| formula | space group | system | theory | remark | result |
|---|---|---|---|---|---|
| amorphous Al2O3 between TiN(001) electrodes | - | Al atom (bonded to 3 O at 1.84 to 1.87 Å; 1.6 Å from the defect's centre; 3.6 Å into the amorphous Al2O3 from the electrode's outer plane) at an O vacancy (2.2 Å into the amorphous Al2O3 from the electrode's outer plane) in a stack | r2SCAN ΔSCF | atoms' shifts narrowly missed their lab check; one small model of the interface; the stack has a lower, rebuilt form; the shift's zero is unsure by a few tenths of an eV; the frozen core made Al's shifts 12% off in test molecules | EB(Al 2p) − ⟨EB⟩(Al 2p in defect-free amorphous Al₂O₃, 3–5.5 Å from the metal) -0.81 eV |
| alpha-Al2O3 | R-3c | C on O's site, charge +4, atom: Al with 5 O at 1.73 to 2.26 Å and 1 C at 2.16 Å, 2.1 Å from the defect | HSE06 ΔSCF on r2SCAN geometries | such values missed their lab check, which had only other elements; metastable, as the same atoms form a lower defect | Al 2p XPS chemical shift relative to the defect-free host 2.09 eV |
| Ge(001) with an overlayer of Al₂O₃ | - | Al atom (bonded to 4 O at 1.87 to 2.08 Å; 1.7 Å from the defect's centre; 5.1 Å into the amorphous Al2O3 from the interface) at an O vacancy (charge 0; 3.5 Å into the amorphous Al2O3 from the interface) in a stack | PBEsol ΔSCF on HSE06 geometries | atoms' shifts narrowly missed their lab check; one small model of the interface; the frozen core made Al's shifts 12% off in test molecules | ΔBE(Al 2p) vs. the interior mean of defect-free amorphous Al₂O₃ -0.20 eV; Al 2p core-level shift in the initial-state approximation, relative to the average for atoms inside the amorphous Al₂O₃ in the absence of the defect 0.62 eV; final-state contribution to the Al 2p core-level shift relative to the mean line inside defect-free amorphous Al₂O₃ -0.82 eV |
| amorphous Al2O3 on amorphous InGaZnO4 | - | Al atom (bonded to 4 O at 1.67 to 1.89 Å; 2.7 Å from the defect's centre; 4.1 Å into the amorphous Al2O3 from the interface) at an O vacancy with added N (charge +5; 1.8 Å into the amorphous Al2O3 from the interface) in a stack | PBEsol ΔSCF on HSE06 geometries | atoms' shifts narrowly missed their lab check; one small model of the interface; includes a wider rearrangement of the stack; an unsure alignment; atoms move off their sites; the frozen core made Al's shifts 12% off in test molecules | ΔBE(Al 2p) vs. the interior mean of defect-free amorphous Al₂O₃ 1.14 eV; Al 2p core-level shift in the initial-state approximation, relative to the average for atoms inside the amorphous Al₂O₃ in the absence of the defect 1.12 eV; final-state contribution to the Al 2p core-level shift relative to the mean line inside defect-free amorphous Al₂O₃ 0.02 eV |
| Al2O3 on GaN(0001) | - | Al atom (bonded to 4 O at 1.74 to 1.80 Å; 2.5 Å from the defect's centre; 1.6 Å into the amorphous Al2O3 from the interface at the N face (000-1) of GaN) at an N vacancy (charge +3; 0.9 Å into the GaN from the interface at the N face (000-1) of GaN) in a stack | HSE06 ΔSCF | atoms' shifts narrowly missed their lab check; one small model of the interface; the glass has partly ordered; the frozen core made Al's shifts 12% off in test molecules | Al 2p core-level shift relative to the same atom in the defect-free structure 1.37 eV |